Calculated properties

Calculations on H$_\text{i}$ migration in 4H-SiC (q = +1) with DFT (r2SCAN) (remark: this method missed its lab check) yield a barrier height for (0 0 1) in-plane migration of 0.54 eV.
With hybrid DFT (HSE06), we obtain for Fe$_\text{i}$ migration in polar orthorhombic HfO$_2$ in Pca2$_1$ (q = +3, unpaired electrons: 1) (remark: If the spin changes on the way, to 5 unpaired electrons, the barrier in r2SCAN could be as low as 2.20 eV; If the spin changes on the way, to 5 unpaired electrons, the barrier in HSE06 could be as low as 2.04 eV; If the spin changes on the way, to 3 unpaired electrons, the barrier in r2SCAN in the smaller cell could be as low as 2.30 eV) a [0 0 1] migration barrier of 3.30 eV.